First-principles data

Calculations on W on the Zr site in monoclinic zirconium(IV) oxide in P21/c (charge 0, spin 1, about C1 symmetry, nucleus: Zr with 7 O at 2.05 to 2.28 Å, 3.44 Å from the atom with the most spin) with r²SCAN on HSE06 geometries (remark: hardly checked against measurements for such a metal; the isotropic part is numerically unsure by about 3 MHz; the isotropic part lacks core polarization; in a test radical the isotropic part was over 25% off the all-electron value) yield an isotropic hyperfine parameter a for zirconium-91 of -3.97 MHz.
With DD-PBE0 on HSE06 geometries, we obtain for a defect pair of N on the O site and Ti on the Hf site in hafnium zirconate in Pc (polar orthorhombic phase, Hf and Zr in alternate (001) planes, charge 0, spin 1/2, on the O site with 2 Hf and 1 Zr at a mean 2.11 Å, about C1 symmetry, nucleus: Zr with 6 O at 2.02 to 2.27 Å and 1 N at 2.29 Å, 2.29 Å from the atom with the most spin) (remark: hardly checked against measurements for such a metal; this charge is never the stable one; the isotropic part is numerically unsure by about 3 MHz; the isotropic part lacks core polarization) an isotropic hyperfine parameter a for zirconium-91 of 7.39 MHz.